DFT results

## RhLiKRbH₆ (space group P3m1)
HISS+SOC results
theoretical min. direct gap: 5.077 eV